a-In-Ga-O (cation ratio In:Ga = 3:1), O atom (neighbours Ga at 1.89 Å (which has 5 O), In at 2.16 Å (5 O), In at 2.22 Å (6 O), In at 2.25 Å (5 O); 3.89 Å from the defect) at an O vacancy (charge +2; the missing O was bonded to 1 In and 2 Ga; nearest metals Ga at 2.1 Å, In at 2.3 Å, Ga at 2.8 Å, In at 3.4 Å and Ga at 3.4 Å) / r2SCAN with half a core hole (remark: such values missed their lab check; a learned potential made the glass; includes a lasting rearrangement of the glass) / shift of the onset of the O K-edge absorption (relative to the same atom without the defect): -0.17 eV / shift of the centroid of the O K-edge absorption (relative to the same atom without the defect): -0.32 eV
amorphous InGaZnO$_{4}$ generated with a cooling rate of 3 K/ps, O atom (neighbours Ga at 1.86 Å (which has 4 O), Zn at 2.02 Å (4 O), Zn at 2.08 Å (4 O), Zn at 2.17 Å (4 O); 2.56 Å from the defect) at an O vacancy (charge +2; the missing O was bonded to 1 In and 2 Ga; nearest metals Ga at 2.4 Å, Zn at 2.7 Å, Ga at 2.7 Å, In at 2.8 Å and Zn at 2.8 Å) / r2SCAN with half a core hole (remark: such values missed their lab check; a learned potential made the glass) / shift of the onset of the O K-edge absorption (relative to the same atom without the defect): -0.40 eV / shift of the centroid of the O K-edge absorption (relative to the same atom without the defect): -0.06 eV
amorphous oxide with a metal composition of In:Ga:Zn = 10:1:1, O atom (neighbours Ga at 1.89 Å (which has 4 O), Zn at 2.17 Å (4 O), In at 2.18 Å (5 O), In at 2.32 Å (5 O); 2.42 Å from the defect) at an O vacancy (charge +2; the missing O was bonded to 2 In, 1 Ga and 1 Zn; nearest metals Zn at 1.9 Å, In at 2.3 Å, In at 2.5 Å, Ga at 2.5 Å and Ga at 3.6 Å) / r2SCAN with a full core hole (remark: such values missed their lab check; a learned potential made the glass) / shift of the onset of the O K-edge absorption (relative to the same atom without the defect): 0.05 eV / shift of the centroid of the O K-edge absorption (relative to the same atom without the defect): -0.35 eV
amorphous oxide with a metal composition of In:Ga:Zn = 2:2:1, hydroxyl's O at interstitial H (charge +1) / LAK with a full core hole on r2SCAN geometries (remark: such values missed their lab check; a learned potential made the glass; some sites include a lasting rearrangement of the glass) / shift of the onset of the O K-edge absorption (relative to the same atom without the defect, mean over 16 sites): 1.88 eV / shift of the onset of the O K-edge absorption (relative to the same atom without the defect, lowest of 16 sites): 1.08 eV / shift of the onset of the O K-edge absorption (relative to the same atom without the defect, highest of 16 sites): 2.72 eV / scatter (1σ) of the shift of the onset of the O K-edge absorption (over 16 sites): 0.44 eV / shift of the onset of the O K-edge absorption (relative to the same atom without the defect, mean over the 3 sites where it's bonded to 1 Ga and 1 Zn): 1.95 eV / shift of the onset of the O K-edge absorption (relative to the same atom without the defect, mean over the 3 sites where it's bonded to 1 In and 1 Ga): 1.33 eV
a-In-Ga-O (cation ratio In:Ga = 1:1), O atom (neighbours Ga at 1.82 Å (which has 4 O), Ga at 1.90 Å (4 O), In at 2.25 Å (5 O), In at 2.56 Å (7 O); 2.57 Å from the defect) at an O vacancy (charge +2; the missing O was bonded to 2 In and 1 Ga; nearest metals Ga at 2.5 Å, In at 2.5 Å, In at 2.6 Å, Ga at 2.7 Å and In at 3.4 Å) / r2SCAN with half a core hole (remark: such values missed their lab check; a learned potential made the glass) / shift of the onset of the O K-edge absorption (relative to the same atom without the defect): -0.04 eV / shift of the centroid of the O K-edge absorption (relative to the same atom without the defect): -0.18 eV
amorphous oxide with a metal composition of In:Ga:Zn = 5:1:3, O atom (of a hydroxyl; neighbours In at 2.19 Å (which has 6 O), In at 2.21 Å (6 O), In at 2.44 Å (6 O); H at 0.966 Å; 0.97 Å from the defect) at interstitial H (charge +1; as a hydroxyl; nearest metals Zn at 2.3 Å, In at 2.6 Å, In at 2.7 Å, In at 2.7 Å and Zn at 3.0 Å) / r2SCAN with half a core hole (remark: such values missed their lab check; a learned potential made the glass) / shift of the onset of the O K-edge absorption (relative to the same atom without the defect): 2.30 eV / shift of the centroid of the O K-edge absorption (relative to the same atom without the defect): 1.46 eV
amorphous oxide with a metal composition of In:Ga:Zn = 2:1:1, O atom (neighbours Zn at 1.92 Å (which has 4 O), In at 2.03 Å (6 O), In at 2.13 Å (6 O); 3.4 Å from the defect) at an O vacancy (charge 0; the missing O was bonded to 2 In and 2 Zn; nearest metals In at 1.3 Å, In at 1.8 Å, Zn at 2.3 Å, Zn at 2.7 Å and Ga at 3.5 Å) / r2SCAN with half a core hole (remark: such values missed their lab check; a learned potential made the glass; includes a lasting rearrangement of the glass) / shift of the onset of the O K-edge absorption (relative to the same atom without the defect): -0.57 eV / shift of the centroid of the O K-edge absorption (relative to the same atom without the defect): -0.16 eV
amorphous-phase Ga$_{2}$O$_{3}$, O atom (neighbours Ga at 1.89 Å (which has 5 O), Ga at 2.05 Å (5 O), Ga at 2.07 Å (4 O), Ga at 2.16 Å (5 O); 3.45 Å from the defect) at an O vacancy (charge +2; the missing O was bonded to 3 Ga; nearest metals Ga at 2.4 Å, Ga at 2.5 Å, Ga at 2.6 Å, Ga at 3.5 Å and Ga at 3.5 Å) / r2SCAN with half a core hole (remark: such values missed their lab check; a learned potential made the glass; includes a lasting rearrangement of the glass) / shift of the onset of the O K-edge absorption (relative to the same atom without the defect): -0.18 eV / shift of the centroid of the O K-edge absorption (relative to the same atom without the defect): -0.16 eV